Calculated properties

r2SCAN meta-GGA predicts that NiTi [P31m] has a magnetic moment per atom of 0.20 μ_B/atom.
r2SCAN meta-GGA predicts that Ca2NaN6 [I4/mmm] has a magnetic moment per atom of 0.00 μ_B/atom.
r2SCAN meta-GGA predicts that PdMn3B4 [Pmmn] has a magnetic moment per atom of 0.87 μ_B/atom.
r2SCAN+rVV10 gives Hg6B8O15 [P2/c] a magnetic moment per atom of 0.00 μ_B/atom.
HSE06 hybrid DFT predicts that SrSO4 [Cmcm] has a magnetic moment per atom of 0.00 μ_B/atom.
r2SCAN meta-GGA gives Co12Fe4Y4B3C [P-6m2] (remark: the magnetic order is undecided) a magnetic moment per atom of 0.00 μ_B/atom.
r2SCAN meta-GGA predicts that Sn3Ru4Mg [R3] has a magnetic moment per atom of 0.00 μ_B/atom.
r2SCAN0 gives BeCaK2F6 [Fm-3m] a magnetic moment per atom of 0.00 μ_B/atom.